First-principles data

crystal  system  functional  remark  result
wurtzite gallium mononitride  molybdenum-on-gallium substitution, charge +1, spin 1, about C3v symmetry  r²SCAN on HSE06 geometries  -  net spin on all the Ga atoms 0.16 electrons; net spin on all the Mo atoms 1.52 electrons; net spin on all the N atoms 0.32 electrons
beta-gallium sesquioxide  indium-on-gallium substitution next to a sulfur-on-oxygen substitution, charge +1, spin 1/2, on the O site with 3 Ga at a mean 1.91 Å and the Ga site with 6 O at a mean 2.00 Å, about C1 symmetry  PBEsol on HSE06 geometries  this charge is never the stable one  net spin on all the Ga atoms 0.01 electrons; net spin on all the In atoms 0.04 electrons; net spin on all the O atoms 0.53 electrons; net spin on all the S atoms 0.42 electrons